Compound, Space group, Case, measured, Functional, Theoretical minimum vertical band gap [eV]
MgSiO3, R32, at 2 GPa, "MgSiO3 (enstatite, Pbca) at ambient pressure: band gap 8.8 eV (300 K, normal-incidence specular reflectance)", WC, 5.518